compound, case, functional, remark, harmonic wavenumber [cm-1]
(101)-oriented alpha-cristobalite SiO₂ with 4.9 Q3 Si-OH surface sites per nm², "band of the Si-O stretch of OH bonded to Hf and Si (one mode per cell) at the reacting site after the step O-HfBr3* + H2S → O-HfBr2(SH)* + HBr (earlier: HfBr4 binds at O-H and loses Br as HBr), 1.6 nm² surface cell", rev-vdW-DF2, such values missed their lab check in r2SCAN+rVV10; the product may have lower forms, 790